| Formula | Symmetry | Theory | Density of electronic states g(E) within roughly 0.2 eV on either side of the Fermi level [states/eV per atom] |
|---|---|---|---|
| ReMoPSb3 | Cm | DFT-PBEsol | 0.488 |